Calculated properties

G₀W₀@PBEsol run on fluorite-type CoSi2 (Fm-3m), start: PBEsol finished: excited-electron lifetime at 2 eV from one-shot GW on top of PBEsol = 17.4 fs, electron inelastic mean free path at 2 eV (G0W0 on top of PBEsol) = 8.2 nm, hole lifetime at 2 eV (G0W0 on PBEsol) = 5.2 fs, hole inelastic mean free path at 2 eV (G0W0 on top of PBEsol) = 1.3 nm, electron inelastic mean free path at 5 eV (G0W0 on top of PBEsol) = 2.9 nm
G₀W₀@PBEsol run on Ni3Fe3Mn2 (P4/mmm) finished: excited-electron lifetime at 2 eV from one-shot GW on top of PBEsol = 3.1 fs, electron inelastic mean free path at 2 eV (G0W0 on top of PBEsol) = 0.9 nm, electron inelastic mean free path at 5 eV (G0W0 on top of PBEsol) = 1.0 nm, hole lifetime at 2 eV (G0W0 on PBEsol) = 3.0 fs, hole inelastic mean free path at 2 eV (G0W0 on top of PBEsol) = 0.4 nm, ratio of majority-spin to minority-spin electron inelastic mean free paths at 2 eV (G0W0 on PBEsol) = 29.7
G₀W₀@PBEsol run on Fe3Ni (P4/mmm) finished: excited-electron lifetime at 2 eV from one-shot GW on top of PBEsol = 2.9 fs, electron inelastic mean free path at 2 eV (G0W0 on top of PBEsol) = 1.0 nm, hole lifetime at 2 eV (G0W0 on PBEsol) = 2.9 fs, ratio of majority-spin to minority-spin electron inelastic mean free paths at 2 eV (G0W0 on PBEsol) = 23.0
G₀W₀@PBEsol run on IrFe2 (Cmcm) finished: excited-electron lifetime at 2 eV from one-shot GW on top of PBEsol = 2.5 fs, electron inelastic mean free path at 2 eV (G0W0 on top of PBEsol) = 1.1 nm, electron inelastic mean free path at 5 eV (G0W0 on top of PBEsol) = 1.2 nm, hole lifetime at 2 eV (G0W0 on PBEsol) = 3.7 fs, hole inelastic mean free path at 2 eV (G0W0 on top of PBEsol) = 0.7 nm, ratio of majority-spin to minority-spin electron inelastic mean free paths at 2 eV (G0W0 on PBEsol) = 10.9
G₀W₀@PBEsol run on Hf2CN (R-3m), start: PBEsol finished: excited-electron lifetime at 2 eV from one-shot GW on top of PBEsol = 9.8 fs, electron inelastic mean free path at 2 eV (G0W0 on top of PBEsol) = 9.7 nm, hole lifetime at 2 eV (G0W0 on PBEsol) = 22.5 fs, hole inelastic mean free path at 2 eV (G0W0 on top of PBEsol) = 12.9 nm, electron inelastic mean free path at 5 eV (G0W0 on top of PBEsol) = 1.6 nm
G₀W₀@PBEsol run on L12 Fe3Pt (Pm-3m) finished: excited-electron lifetime at 2 eV from one-shot GW on top of PBEsol = 2.0 fs, electron inelastic mean free path at 2 eV (G0W0 on top of PBEsol) = 0.7 nm, electron inelastic mean free path at 5 eV (G0W0 on top of PBEsol) = 1.1 nm, hole lifetime at 2 eV (G0W0 on PBEsol) = 2.2 fs, hole inelastic mean free path at 2 eV (G0W0 on top of PBEsol) = 0.6 nm, ratio of majority-spin to minority-spin electron inelastic mean free paths at 2 eV (G0W0 on PBEsol) = 25.5
G₀W₀@PBEsol run on Fe3Pd2 (P4/mmm) finished: excited-electron lifetime at 2 eV from one-shot GW on top of PBEsol = 3.0 fs, electron inelastic mean free path at 2 eV (G0W0 on top of PBEsol) = 1.1 nm, electron inelastic mean free path at 5 eV (G0W0 on top of PBEsol) = 1.2 nm, hole lifetime at 2 eV (G0W0 on PBEsol) = 3.0 fs, hole inelastic mean free path at 2 eV (G0W0 on top of PBEsol) = 0.6 nm, ratio of majority-spin to minority-spin electron inelastic mean free paths at 2 eV (G0W0 on PBEsol) = 24.8
G₀W₀@PBEsol run on HfSc3N4 (Pm-3m), start: PBEsol finished: excited-electron lifetime at 2 eV from one-shot GW on top of PBEsol = 7.6 fs, electron inelastic mean free path at 2 eV (G0W0 on top of PBEsol) = 6.1 nm, electron inelastic mean free path at 5 eV (G0W0 on top of PBEsol) = 1.3 nm
G₀W₀@PBEsol run on Sb2Te (P-3m1), start: PBEsol finished: excited-electron lifetime at 2 eV from one-shot GW on top of PBEsol = 9.6 fs, electron inelastic mean free path at 2 eV (G0W0 on top of PBEsol) = 10.9 nm, hole lifetime at 2 eV (G0W0 on PBEsol) = 6.0 fs, hole inelastic mean free path at 2 eV (G0W0 on top of PBEsol) = 6.2 nm, electron inelastic mean free path at 5 eV (G0W0 on top of PBEsol) = 2.2 nm
G₀W₀@PBEsol run on Cu2Si (P63/mmc), start: PBEsol finished: excited-electron lifetime at 2 eV from one-shot GW on top of PBEsol = 10.1 fs, electron inelastic mean free path at 2 eV (G0W0 on top of PBEsol) = 9.6 nm, hole lifetime at 2 eV (G0W0 on PBEsol) = 15.4 fs, hole inelastic mean free path at 2 eV (G0W0 on top of PBEsol) = 9.1 nm, electron inelastic mean free path at 5 eV (G0W0 on top of PBEsol) = 2.7 nm
G₀W₀@PBEsol run on Ni2Co3Fe3 (R-3m), start: PBEsol finished: excited-electron lifetime at 2 eV from one-shot GW on top of PBEsol = 2.8 fs, electron inelastic mean free path at 2 eV (G0W0 on top of PBEsol) = 1.9 nm, hole lifetime at 2 eV (G0W0 on PBEsol) = 2.9 fs, hole inelastic mean free path at 2 eV (G0W0 on top of PBEsol) = 0.5 nm, electron inelastic mean free path at 5 eV (G0W0 on top of PBEsol) = 1.2 nm, ratio of majority-spin to minority-spin electron inelastic mean free paths at 2 eV (G0W0 on PBEsol) = 18.8
G₀W₀@PBEsol run on NiFe2 (I4/mmm) finished: excited-electron lifetime at 2 eV from one-shot GW on top of PBEsol = 2.1 fs, electron inelastic mean free path at 2 eV (G0W0 on top of PBEsol) = 0.8 nm, electron inelastic mean free path at 5 eV (G0W0 on top of PBEsol) = 1.2 nm, hole lifetime at 2 eV (G0W0 on PBEsol) = 2.6 fs, hole inelastic mean free path at 2 eV (G0W0 on top of PBEsol) = 0.5 nm, ratio of majority-spin to minority-spin electron inelastic mean free paths at 2 eV (G0W0 on PBEsol) = 27.2
G₀W₀@PBEsol run on Sc3SeS3 (I4132), start: PBEsol finished: excited-electron lifetime at 2 eV from one-shot GW on top of PBEsol = 1.5 fs, electron inelastic mean free path at 2 eV (G0W0 on top of PBEsol) = 0.2 nm, electron inelastic mean free path at 5 eV (G0W0 on top of PBEsol) = 0.8 nm
G₀W₀@PBEsol run on hexagonal HfB2, start: PBEsol finished: excited-electron lifetime at 2 eV from one-shot GW on top of PBEsol = 28.8 fs, electron inelastic mean free path at 2 eV (G0W0 on top of PBEsol) = 25.8 nm, electron inelastic mean free path at 5 eV (G0W0 on top of PBEsol) = 3.6 nm
G₀W₀@PBEsol run on Lu2AsTe (R-3m), start: PBEsol finished: excited-electron lifetime at 2 eV from one-shot GW on top of PBEsol = 6.7 fs, electron inelastic mean free path at 2 eV (G0W0 on top of PBEsol) = 3.1 nm, hole lifetime at 2 eV (G0W0 on PBEsol) = 17.8 fs, hole inelastic mean free path at 2 eV (G0W0 on top of PBEsol) = 9.3 nm, electron inelastic mean free path at 5 eV (G0W0 on top of PBEsol) = 0.9 nm
G₀W₀@PBEsol run on NiCoFe2 (Fm-3m) finished: excited-electron lifetime at 2 eV from one-shot GW on top of PBEsol = 2.0 fs, electron inelastic mean free path at 2 eV (G0W0 on top of PBEsol) = 1.5 nm, electron inelastic mean free path at 5 eV (G0W0 on top of PBEsol) = 1.1 nm, hole lifetime at 2 eV (G0W0 on PBEsol) = 3.1 fs, hole inelastic mean free path at 2 eV (G0W0 on top of PBEsol) = 0.6 nm, ratio of majority-spin to minority-spin electron inelastic mean free paths at 2 eV (G0W0 on PBEsol) = 19.6
G₀W₀@PBEsol run on AlB2 (P6/mmm), start: PBEsol finished: excited-electron lifetime at 2 eV from one-shot GW on top of PBEsol = 18.2 fs, electron inelastic mean free path at 2 eV (G0W0 on top of PBEsol) = 23.0 nm, hole lifetime at 2 eV (G0W0 on PBEsol) = 22.9 fs, hole inelastic mean free path at 2 eV (G0W0 on top of PBEsol) = 25.1 nm, electron inelastic mean free path at 5 eV (G0W0 on top of PBEsol) = 4.2 nm
G₀W₀@PBEsol run on Ag3Au2In (R32), start: PBEsol finished: excited-electron lifetime at 2 eV from one-shot GW on top of PBEsol = 13.6 fs, electron inelastic mean free path at 2 eV (G0W0 on top of PBEsol) = 15.0 nm, hole lifetime at 2 eV (G0W0 on PBEsol) = 16.4 fs, hole inelastic mean free path at 2 eV (G0W0 on top of PBEsol) = 13.7 nm, electron inelastic mean free path at 5 eV (G0W0 on top of PBEsol) = 4.1 nm
G₀W₀@PBEsol run on HgTe3 (Im-3m), start: PBEsol finished: excited-electron lifetime at 2 eV from one-shot GW on top of PBEsol = 6.0 fs, electron inelastic mean free path at 2 eV (G0W0 on top of PBEsol) = 7.1 nm, hole lifetime at 2 eV (G0W0 on PBEsol) = 6.4 fs, hole inelastic mean free path at 2 eV (G0W0 on top of PBEsol) = 6.1 nm, electron inelastic mean free path at 5 eV (G0W0 on top of PBEsol) = 2.7 nm
G₀W₀@PBEsol run on SnSb2 (P4/mmm), start: PBEsol finished: excited-electron lifetime at 2 eV from one-shot GW on top of PBEsol = 12.9 fs, electron inelastic mean free path at 2 eV (G0W0 on top of PBEsol) = 19.0 nm, hole lifetime at 2 eV (G0W0 on PBEsol) = 8.1 fs, hole inelastic mean free path at 2 eV (G0W0 on top of PBEsol) = 9.5 nm, electron inelastic mean free path at 5 eV (G0W0 on top of PBEsol) = 3.5 nm
G₀W₀@PBEsol run on Laves phase Cu3Mg2Si, start: PBEsol finished: excited-electron lifetime at 2 eV from one-shot GW on top of PBEsol = 14.3 fs, electron inelastic mean free path at 2 eV (G0W0 on top of PBEsol) = 9.0 nm, hole lifetime at 2 eV (G0W0 on PBEsol) = 12.9 fs, hole inelastic mean free path at 2 eV (G0W0 on top of PBEsol) = 4.8 nm, electron inelastic mean free path at 5 eV (G0W0 on top of PBEsol) = 2.1 nm
G₀W₀@PBEsol run on NbTiS4 (P2/m), start: PBEsol finished: excited-electron lifetime at 2 eV from one-shot GW on top of PBEsol = 1.8 fs, electron inelastic mean free path at 2 eV (G0W0 on top of PBEsol) = 0.3 nm, hole lifetime at 2 eV (G0W0 on PBEsol) = 5.6 fs, hole inelastic mean free path at 2 eV (G0W0 on top of PBEsol) = 2.6 nm, electron inelastic mean free path at 5 eV (G0W0 on top of PBEsol) = 0.5 nm
G₀W₀@PBEsol run on B2 RuV (Pm-3m), start: PBEsol finished: excited-electron lifetime at 2 eV from one-shot GW on top of PBEsol = 1.8 fs, electron inelastic mean free path at 2 eV (G0W0 on top of PBEsol) = 0.8 nm, hole lifetime at 2 eV (G0W0 on PBEsol) = 9.3 fs, hole inelastic mean free path at 2 eV (G0W0 on top of PBEsol) = 4.7 nm, electron inelastic mean free path at 5 eV (G0W0 on top of PBEsol) = 1.2 nm
G₀W₀@PBEsol run on Fe3Zn (Fm-3m) finished: excited-electron lifetime at 2 eV from one-shot GW on top of PBEsol = 2.7 fs, electron inelastic mean free path at 2 eV (G0W0 on top of PBEsol) = 1.0 nm, electron inelastic mean free path at 5 eV (G0W0 on top of PBEsol) = 1.3 nm, hole lifetime at 2 eV (G0W0 on PBEsol) = 2.7 fs, hole inelastic mean free path at 2 eV (G0W0 on top of PBEsol) = 0.5 nm, ratio of majority-spin to minority-spin electron inelastic mean free paths at 2 eV (G0W0 on PBEsol) = 23.4